First-principles data

At the r²SCAN level, an extra Ca atom in OSG (SiCOH) in which one quarter of the bridges are CH₂ (charge state +2, ground-state site in each structural model, averaged over models) (remark: the glass is a bond-switching model) shows a net Bader charge of Ca of 1.70 e and a total magnetic moment of 0 μB.

According to r2SCAN+rVV10, one Ca atom on free-standing monolayer h-BN with a single B vacancy (where it lands) has a net Bader charge of Ca of 1.50 e, an atomic moment of calcium by Hirshfeld analysis of 0.02 μB, a total magnetic moment of 1 μB and a shortest calcium–nitrogen distance of 2.13 Å.

According to r²SCAN, Ca on Ir's site at the top of the slip by 1/6[11-2] on (111) in Ir (Fm-3m) has a Bader charge on Ca at the site closest to the fault plane of 1.22 e, a shortest interatomic distance from Ca at the site adjacent to the fault plane (closest site) of 2.729 Å, a Q_Bader(Ca), far from the fault of 1.20 e, a Ca nearest-neighbour distance far from the fault plane of 2.762 Å and a defect relaxation volume away from the fault, in the bulk-like region of 5.8 Å3.

According to r2SCAN+rVV10, one Ca atom on free-standing graphene with a Stone-Wales defect (where it lands) has a net Bader charge of Ca of 1.44 e, an atomic moment of calcium by Hirshfeld analysis of 0.00 μB, a total magnetic moment of 0 μB and a shortest calcium–carbon distance of 2.33 Å.

According to r²SCAN, an extra Ca atom in hydrogenated amorphous silicon carbonitride (SiCN:H) with 39% H (charge +2, mean over cells' lowest sites) (remark: the glass is a bond-switching model) has a net Bader charge of Ca of 1.62 e and a total magnetic moment of 0 μB.

At the r2SCAN+rVV10 level, one Ca atom on suspended single-layer 1H-MoS₂ with a vacancy cluster of one Mo plus three nearest-neighbour S atoms, cut from the top face (at the site where it settles coming from above) shows a net Bader charge of Ca of 1.43 e, an atomic moment of calcium by Hirshfeld analysis of 0.00 μB, a total magnetic moment of 0 μB, a shortest calcium–sulfur distance of 2.55 Å and a shortest calcium–molybdenum distance of 3.09 Å.

According to r²SCAN, a calcium vacancy (V_Ca) in fluorite calcium fluoride (charge -2, atom: Ca with 8 F at 2.25 to 2.40 Å, 3.8 Å from the defect) has a QTAIM atomic charge of Ca in the ground state of 1.69 e and a Bader charge difference Δq of Ca (defective minus pristine crystal) of 0.00 e.

At the r²SCAN level, Ca on Ru's site at the top of the slip by 1/3[1-100] on (0001) in ruthenium (P6₃/mmc) shows a Bader charge on Ca at the site closest to the fault plane of 1.17 e, a shortest interatomic distance from Ca at the site adjacent to the fault plane (closest site) of 2.705 Å, a Q_Bader(Ca), far from the fault of 1.14 e, a Ca nearest-neighbour distance far from the fault plane of 2.742 Å and a defect relaxation volume away from the fault, in the bulk-like region of 7.8 Å3.

According to r²SCAN, an excess Ca atom in non-crystalline Al₂O₃ (q = +2, cell-to-cell mean) (remark: a learned potential made the glass) has a Bader charge on the calcium (Ca) atom before migration of 1.60 e, a total magnetic moment in the initial state of migration of 0 μB, a minimum Ca–neighbour separation at the beginning of the migration path of 2.24 Å and a glass strain energy at the initial minimum of the migration path of 2.46 eV.

At the r²SCAN level, Ca on Mo's site at the top of the slip by 1/2[1-11] on (110) in Mo (Im-3m) shows a Bader charge on Ca at the site closest to the fault plane of 1.09 e, a shortest interatomic distance from Ca at the site adjacent to the fault plane (closest site) of 2.808 Å, a Q_Bader(Ca), far from the fault of 1.05 e, a Ca nearest-neighbour distance far from the fault plane of 2.808 Å and a defect relaxation volume away from the fault, in the bulk-like region of 5.9 Å3.

According to r²SCAN, a-SiOC with 9% C and no H, with a single Ca interstitial (q = +2, cell-to-cell mean) (remark: the glass is a bond-switching model) has a Bader charge on the calcium (Ca) atom before migration of 1.72 e, a total magnetic moment in the initial state of migration of 0 μB, a minimum Ca–neighbour separation at the beginning of the migration path of 2.36 Å and a glass strain energy at the initial minimum of the migration path of 1.21 eV.

According to r²SCAN, an extra Ca atom in amorphous SiO2 of ordinary density, built by bond switching (charge +1, mean over cells' lowest sites) (remark: the glass is a bond-switching model) has a net Bader charge of Ca of 1.45 e and a total magnetic moment of 1 μB.